amorphous SiO<sub>2</sub> surface model (OH coverage = 4.1 nm⁻²), band of the Si-O stretch of O bonded to Hf and Si (mixed with the symmetric Hf-O stretch of O bonded to Hf and Si; motion of the slab's own bonds; the higher in wavenumber of 2 such; one mode per cell) at the reacting site after the step (O)2HfCl2* + H2O → (O)2HfCl(OH)* + HCl (earlier: HfCl4 binds at O-H and loses Cl as HCl, then the grafted group loses Cl as HCl to another O-H), cell covering 1.5 square nanometres by HSE06-D3(BJ) (remark: such values missed their lab check in r2SCAN+rVV10; one small patch, and a learned potential made the glass; the product may have lower forms) → harmonic wavenumber 1135 cm⁻¹